Calculated properties

Compound, System, Method, Remark, Result
clean Cu(111), "reaction Mo(PhEt)2 → Mo(PhEt)* + PhEt* (Mo(PhEt)2 = bis(ethylbenzene)molybdenum), simulation cell cross-section 1.48 nm²", optB88-vdW//r2SCAN+rVV10, r2SCAN+rVV10 missed its lab check on barriers; crowded by its periodic images; the adsorbed molecule is an ion; the path was followed in a higher electronic state; the saddle covers only part of the step, activation energy from the adsorbed state 1.56 eV
a-HfO2 with an OH site density of 6.7 sites/nm², "reaction O-H* + Mo(NtBu)2(NMe2)2 → O-Mo(NtBu)2(NMe2)* + HNMe2 (Mo(NtBu)2(NMe2)2 = bis(tert-butylimido)bis(dimethylamido)molybdenum), simulation cell cross-section 2.39 nm²", rev-vdW-DF2//r2SCAN+rVV10, r2SCAN+rVV10 missed its lab check on barriers; one patch of a glass that a learned potential made, activation energy from the adsorbed state 0.19 eV; ETS relative to the separated reactants -1.04 eV
α-cristobalite SiO2(101) surface with 4.9 OCH3 groups per nm², "reaction Ru(tmm)(CO)3 → Ru(tmm)(CO)2* + CO (Ru(tmm)(CO)3 = tricarbonyl(trimethylenemethane)ruthenium), simulation cell cross-section 1.63 nm²", rev-vdW-DF2//r2SCAN+rVV10, r2SCAN+rVV10 missed its lab check on barriers, activation energy from the adsorbed state 1.88 eV; ETS relative to the separated reactants 1.47 eV
clean Ru(0001), "reaction C6H9* + H2O → BuCCH + OH* at a full inhibitor layer of 1-hexyne (bound by BuCCH → C6H9* + ½ H2; 6.3 per nm²), simulation cell cross-section 1.57 nm²", rev-vdW-DF2//r2SCAN+rVV10, r2SCAN+rVV10 missed its lab check on layers' densities and losses; a higher saddle may lie on the way; a lower path may exist, activation energy from the adsorbed state 1.45 eV; ETS relative to the separated reactants 1.33 eV
clean (100) surface of TiN, "reaction [CH3O3S]* + MoCl5 → Cl* + [CH3O3S]MoCl4* at a full inhibitor layer of methanesulfonic acid (bound by MeSO3H → CH3SO3* + ½ H2; 5.6 per nm²), simulation cell cross-section 1.78 nm²", r2SCAN+rVV10, "not checked against measurements; from a constrained structure, not a true saddle; the adsorbed precursor is ionized, so this holds only at about one per cell", activation energy from the adsorbed state 4.41 eV
Ge(100) (2×1) reconstructed surface with every dimer atom capped by one H, "reaction Ge-H* + MoF6 → Ge-F* + MoHF5, simulation cell cross-section 1.28 nm²", optB88-vdW//r2SCAN+rVV10, r2SCAN+rVV10 missed its lab check on barriers; a higher saddle may lie on the way; an electron probably moves on adsorption; the path was followed in a higher electronic state, activation energy from the adsorbed state 1.05 eV
clean (100) surface of TiC, "reaction Ru(dmbd)(CO)3 → C9H9O3Ru* + H* (by C-H scission; Ru(dmbd)(CO)3 = tricarbonyl(2,3-dimethylbutadiene)ruthenium), simulation cell cross-section 1.21 nm²", RPBE//r2SCAN+rVV10, r2SCAN+rVV10 missed its lab check on barriers, activation energy from the adsorbed state 1.69 eV; ETS relative to the separated reactants 2.25 eV
amorphous Ta2O5 surface with an OH density of 4.7 nm⁻² and chemisorbed O-MoO2(acac)* formed when MoO2(acac)2 reacts at O-H* and releases Hacac, "reaction MoO2(acac)* + H2 → MoHO2* + Hacac, simulation cell cross-section 1.27 nm²", HSE06-D3(BJ)//r2SCAN+rVV10, not checked against measurements; one patch of a glass that a learned potential made; the precursor's own reaction is doubtful; the reference surface relaxed to a lower form; the slab has a lower form, "activation energy from the adsorbed state 1.37 eV; ETS relative to the separated reactants 1.22 eV; ΔEr for forming the adsorbed products from the non-interacting reactants -0.05 eV; overall reaction energy, separated reactants to separated products 1.64 eV; energy of desorption of the volatile product 1.69 eV"
hydroxylated rutile SnO2 (110) slab with 4.7 terminal OH/nm² and 4.7 bridging OH/nm², "reaction O-H* + MoF6 → O-MoF5* + HF, simulation cell cross-section 1.29 nm²", ωB97M-V//r2SCAN+rVV10, "r2SCAN+rVV10 missed its lab check on barriers; a lower path may exist; a proton moves first, over the path's highest saddle; includes a surface proton's move; other bonds change too; sensitive to the slab's thickness", activation energy from the adsorbed state 0.33 eV
amorphous MoO3 with 4.1 OH/nm² (model of the native oxide on Mo), "reaction RuCp2 → C10H9Ru* + H* (by C-H scission, and then H2O leaves to the gas, taking the surface's OH with it; RuCp2 = bis(cyclopentadienyl)ruthenium), simulation cell cross-section 1.46 nm²", r2SCAN+rVV10, "this method missed its lab check on barriers; a lower path may exist; a spin crossing wasn't calculated; a structure isn't fully relaxed; an electron probably moves on adsorption; from a constrained structure, not a true saddle; its electronic state is in doubt; one patch of a glass that a learned potential made; the adsorbed molecule is an ion; the path was followed in a higher electronic state", activation energy from the adsorbed state 1.43 eV
amorphous-like RuO2 layer on Ru(0001) with 3.8 surface OH per nm² (modelling Ru's native oxide), "reaction Mo(NtBu)2(NMe2)2 → Mo(NtBu)2(NMe2)* + NMe2* (Mo(NtBu)2(NMe2)2 = bis(tert-butylimido)bis(dimethylamido)molybdenum), simulation cell cross-section 1.57 nm²", RPBE//r2SCAN+rVV10, r2SCAN+rVV10 missed its lab check on barriers; includes a change of the surface's moments; its electronic state is in doubt; one patch of a glass that a learned potential made, activation energy from the adsorbed state 2.32 eV
β-phase Si3N4 (0001) facet with areal densities [Si-H] = 6.0 nm⁻² and [NH] = 6.0 nm⁻², "reaction N-H* + Ru(tmm)(CO)3 → N-Ru(CO)3(tmm·H)* (Ru(tmm)(CO)3 = tricarbonyl(trimethylenemethane)ruthenium), simulation cell cross-section 1.50 nm²", optB88-vdW//r2SCAN+rVV10, r2SCAN+rVV10 missed its lab check on barriers, activation energy from the adsorbed state 2.82 eV; ETS relative to the separated reactants 2.17 eV
clean Mo(110), "reaction MoF6 → MoF6* (between the inhibitors) at a full inhibitor layer of butanal (bound by butanal → C4H7O* + ½ H2; 5.9 per nm²), less one molecule per cell,, simulation cell cross-section 1.54 nm²", r2SCAN+rVV10, "not checked against measurements; the adsorbed precursor is ionized, so this holds only at about one per cell; the top may be a constrained point on the way into the layer", activation energy from the adsorbed state 0.41 eV
bare NiSi(010) slab cut from the Pnma cell with b as its shortest edge, "reaction RuCp2 → C10H9Ru* + H* (by C-H scission; RuCp2 = bis(cyclopentadienyl)ruthenium), simulation cell cross-section 1.13 nm²", optB88-vdW//r2SCAN+rVV10, r2SCAN+rVV10 missed its lab check on barriers; a higher saddle may lie on the way; crowded by its periodic images; the adsorbed molecule has a nearly broken bond; the slab has a lower form, activation energy from the adsorbed state 1.47 eV
"(NH2 + H)/Si(100)-(2×1) (1 NH2 and 1 H per dimer, all NH2 on the same side of the row)", "reaction Si-H* + HfCp(NMe2)3 → Si-Hf(C5H5)(NMe2)2* + HNMe2 (HfCp(NMe2)3 = (cyclopentadienyl)tris(dimethylamido)hafnium), simulation cell cross-section 1.18 nm²", ωB97M-V//r2SCAN+rVV10, r2SCAN+rVV10 missed its lab check on barriers; a lower path may exist, activation energy from the adsorbed state 1.06 eV; ETS relative to the separated reactants 0.19 eV
hydrogen-passivated Si0.5Ge0.5(100)-(2×1) surface with a single H on every dimer atom, "reaction MoOCl4 → MoCl4* + O*, simulation cell cross-section 1.22 nm²", optB88-vdW//r2SCAN+rVV10, r2SCAN+rVV10 missed its lab check on barriers; a higher saddle may lie on the way; an electron probably moves on adsorption; one random arrangement of the alloy; other bonds change too, activation energy from the adsorbed state 1.04 eV
"4H-SiC(0001), with one OH on each top Si atom", "reaction O-H* + RuCp2 → O-Ru(C5H5)* + CpH (RuCp2 = bis(cyclopentadienyl)ruthenium), 0.98 nm² cell", ωB97M-V//r2SCAN+rVV10, r2SCAN+rVV10 missed its lab check on barriers; a lower path may exist; on the hexagonally stacked one of this polytype's two terraces, activation energy from the adsorbed state 2.99 eV; ETS relative to the separated reactants 2.35 eV
clean distorted cubic-phase TaN(100), "reaction BuSH → SBu* + H* (by S-H scission, on the surface's metal atoms; BuSH = butanethiol), simulation cell cross-section 1.54 nm²", RPBE//r2SCAN+rVV10, r2SCAN+rVV10 missed its lab check on barriers; a structure isn't fully relaxed; its electronic state is in doubt; the ideal slab's distortion is peculiar to this cell, activation energy from the adsorbed state 0.11 eV; ETS relative to the separated reactants 0.11 eV
clean Co(0001), "reaction RuCpEt(CO)2 → Ru(C5H5)Et(CO)* + CO* (RuCpEt(CO)2 = dicarbonyl(cyclopentadienyl)(ethyl)ruthenium), simulation cell cross-section 0.84 nm²", optB88-vdW//r2SCAN+rVV10, r2SCAN+rVV10 missed its lab check on barriers, activation energy from the adsorbed state 0.15 eV; ETS relative to the separated reactants -1.77 eV
"AlN(0001) with 0.75 ML NH2 and 0.25 ML NH3 on the surface Al atoms, after the reaction N-H* + MoO2Br2 → N-MoO2Br* + HBr", "reaction MoO2Br* + H2 → MoHOBr(OH)*, simulation cell cross-section 1.00 nm²", ωB97M-V//r2SCAN+rVV10, not checked against measurements; the adsorbed and transition states count from slightly different forms of the surface; the polar slab has an unscreened field; the precursor's own reaction is doubtful; the reference surface relaxed to a lower form, activation energy from the adsorbed state 1.64 eV
"hydroxylated monoclinic ZrO2(-111), with 4.5 bridging OH per nm², carrying the product of O-H* + Mo(NtBu)2(NMe2)2 → O-Mo(NtBu)2(NMe2)* + HNMe2", "reaction Mo(NtBu)2(NMe2)* + H2 → MoH(NtBu)(NHtBu)(NMe2)*, 1.33 nm² cell", ωB97M-V//r2SCAN+rVV10, not checked against measurements, activation energy from the adsorbed state 1.90 eV; ETS relative to the separated reactants 1.79 eV; ΔEr for forming the adsorbed products from the non-interacting reactants 0.11 eV
"wurtzite CoO(0001) with 5.7 bridging OH per nm² (a model of cobalt's native oxide), carrying the product of O-H* + Mo(NMe2)4 → O-Mo(NMe2)3* + HNMe2", "reaction Mo(NMe2)3* + H2 → MoH(NMe2)2* + HNMe2, simulation cell cross-section 1.40 nm²", optB88-vdW//r2SCAN+rVV10, not checked against measurements; a higher saddle may lie on the way; the precursor's own reaction is doubtful; the reference surface relaxed to a lower form; this method nearly closes the oxide's gap, activation energy from the adsorbed state 0.64 eV; ETS relative to the separated reactants 0.53 eV
amorphous TiO2 with 4.1 OH/nm² after O-H* + Mo(cht)(CO)3 → O-Mo(CO)3(cht·H)*, "reaction Mo(CO)3(cht·H)* + H2 → MoH(CO)3(cht·H)* + H* (with that H on an atom that held the fragment), simulation cell cross-section 1.46 nm²", optB88-vdW//r2SCAN+rVV10, not checked against measurements; a higher saddle may lie on the way; one patch of a glass that a learned potential made, activation energy from the adsorbed state 1.13 eV; ETS relative to the separated reactants 1.01 eV
clean Pt(111), "reaction Hf(OiPr)4 → C12H27HfO4* + H* (by C-H scission; Hf(OiPr)4 = tetraisopropoxohafnium), simulation cell cross-section 1.67 nm²", r2SCAN+rVV10, this method missed its lab check on barriers; its electronic state is in doubt, activation energy from the adsorbed state 0.44 eV; ETS relative to the separated reactants -2.60 eV
clean W(110), "reaction C11H26NSi* + H2O → C11H27NSi + OH* at a full inhibitor layer of (dimethylamino)dimethyl(octyl)silane (bound by SiMe2(nOct)(NMe2) → SiC11H26N* + CH3*; 1.3 per nm²), simulation cell cross-section 1.48 nm²", rev-vdW-DF2//r2SCAN+rVV10, r2SCAN+rVV10 missed its lab check on layers' densities and losses; crowded by its periodic images; the products lie above the transition state, activation energy from the adsorbed state 0.56 eV; ETS relative to the separated reactants 0.36 eV